DFT results

At the r2SCAN+rVV10 level, the reaction O-Sn(tBu)(NMe2)2* + H2O → O-Sn(tBu)(NMe2)(OH)* + HNMe2 (co-reactant's ligand exchange; following O-H* + Sn(tBu)(NMe2)3 → O-Sn(tBu)(NMe2)2* + HNMe2; the grafted Sn is bonded to one O of the surface) on low-cristobalite SiO2(101) carrying 4.9 single (Q³) SiOH groups per 100 Å² (simulation box cross-sectional area: 1.63 nm2) shows a length of the new tin–oxygen bond in the reaction product of 2.03 Å and a length of the new hydrogen–oxygen bond in the reaction product of 0.98 Å.